Ba3Mg3CdAu4 [#8]
functional: r2SCAN meta-GGA
cell volume per atom: 27.3 A^3/atom

Rb2MgGeS4 [#121]
functional: GGA-PBEsol
formation enthalpy: -1.05 eV per atom

Hg2Al3 [#164]
functional: RPA@r2SCAN
formation enthalpy: 0.22 eV per atom

W2RuNi [#123]
functional: PET-OMat-S (machine-learned potential)
remark: without LO-TO splitting
highest Γ-point phonon frequency: 230 cm⁻¹

C4H4Cl2 [#2]
functional: HSE06+D3
conduction-band effective mass: 1.31 m0

C6H11NO2 [Pna21], at 4 GPa
functional: HSE06+D3
remark: doubtful: the cell isn't fully relaxed
cell volume per atom: 6.8 A^3/atom

InB5N3P3 [#8]
functional: PET-OMAD-S (machine-learned potential)
bulk elastic modulus: 128 GPa

ScZrNO2 [I212121], at 8 GPa
functional: MS1
theoretical E_g: 2.60 eV

Nb2MnFeIr2Al2 [#115]
functional: MS1
cell volume per atom: 14.1 A^3/atom

Mg4CdZnS6 [#10], at 4 GPa
functional: optB86b-vdW
conduction-band effective mass: 0.31 m0

ordered Sb2S1.5Te1.5 [#8]
functional: PET-OMat-S+D3(BJ) (machine-learned potential)
formation enthalpy: -0.20 eV per atom

NiAs-type magnesium telluride [#194], -1% uniaxial strain along [11-20]
functional: PET-OMAD-S (machine-learned potential)
strain energy E_s: 0.532 meV atom⁻¹
uniaxial stress (tension positive): -0.664 GPa

In5GaP6 [#156]
functional: HSE06@PBE
theoretical E_g^dir: 1.158 eV

Zr4N5 [I4/m], +1.6% biaxial strain in the (001) plane
functional: GGA-PBEsol
cell volume per atom: 13.0 A^3/atom

magnesium hexafluorotitanate [#163]
functional: r2SCAN meta-GGA
unit cell dimension a: 4.930 angstrom
lattice parameter c: 9.137 angstrom
D_calc: 3.214 g cm⁻³
average nearest-neighbour interatomic distance: 1.891 angstrom

Rh4NiAl5 [#123]
functional: r2SCAN+rVV10
cell volume per atom: 12.8 A^3/atom

RbZn4P3 [#166]
functional: r2SCAN meta-GGA
formation enthalpy: -0.39 eV per atom

V2Co [#140]
functional: HSE12+SOC
theoretical E_g: 0.00 eV

CrCo2PdN [#123], +0.8% uniaxial strain along [001]
functional: r2SCAN meta-GGA
589 nm reflectivity: 52.15 %
n at 589 nm: 2.974
extinction coefficient κ (λ = 589 nm): 3.011
n at 193 nm: 1.437
extinction coefficient κ (λ = 193 nm): 1.772

Rb2TiBr4I2 [C2/m]
functional: PET-OMat-S (machine-learned potential)
formation enthalpy: -1.49 eV per atom

MoW2Al6 [#21]
functional: GGA-PBEsol
589 nm reflectivity: 44.92 %
n at 589 nm: 2.166
n at 193 nm: 1.964
extinction coefficient κ (λ = 193 nm): 3.250

ordered Ga2.5Al0.5NAs2 [#156]
functional: GGA-PBEsol
cell volume per atom: 18.8 A^3/atom

Rb2AgRhCl6 [Fm-3m]
functional: PET-OMAD-S (machine-learned potential)
formation enthalpy: -1.19 eV per atom

AgTlBr2Cl2 [Cm]
functional: DFT-LDA
remark: doubtful: it includes the strain energy of another functional's geometry
formation enthalpy: -0.71 eV per atom

CClN [#107], at 4.5 GPa
functional: DFT-LDA
conduction-band effective mass: 1.13 m0

ordered In0.5Al0.5P0.75Sb0.25 [#160]
functional: LAK
remark: doubtful: it includes the strain energy of another functional's geometry
formation enthalpy: -0.40 eV per atom

Mn2GeI6 [#12]
functional: MVS
m_h* (harmonic average over directions): 0.775 m0
maximum site-projected spin moment: 4.500 Bohr magnetons

Re2SiGe [P21]
functional: SevenNet-0 (machine-learned potential)
VRH shear modulus G: 30.78 GPa
isotropic Young's modulus in the Voigt–Reuss–Hill (VRH) scheme: 87.94 GPa
ν (Hill average): 0.428
polycrystalline longitudinal sound velocity: 4.256 km s⁻¹
polycrystalline transverse sound velocity: 1.506 km s⁻¹
Debye temperature from elastic wave velocities: 209.1 K

Sc2Ge2O5 [P-3m1]
functional: r2SCAN+rVV10
formation enthalpy: -2.31 eV per atom

TlTiSe2 [#15]
functional: PBEsol+DMFT
largest long-lived d-shell local moment in the paramagnetic state: 0.672 Bohr magnetons
largest instantaneous d-shell magnetic moment: 1.573 Bohr magnetons
quasiparticle mass enhancement: 2.072

NiAlCl6 [#12], +4.5% biaxial strain in the (100) plane, other dimensions held
functional: optPBE-vdW
near-Fermi-level density of states (DOS, window half-width ≈ 0.4 eV): 0.335 states/eV per atom
spin polarization P close to the Fermi level: 79.45 %
maximum site-projected spin moment: 0.685 Bohr magnetons

Mg2C [Fm-3m], -2.25% biaxial strain in the (001) plane, other dimensions held
functional: TASK
theoretical E_g^dir: 2.872 eV